1. Hf4O5N2 (#8): HSE06 hybrid DFT computed least direct gap 4.41 eV, density 8.85 g/cm³
2. CsTe4 (#14): HSE06 hybrid DFT computed least direct gap 0.90 eV
3. SBr2 (#43): HSE06 hybrid DFT computed least direct gap 2.80 eV
4. CsAg2H3 (#189): r2SCAN meta-GGA computed least direct gap 0.65 eV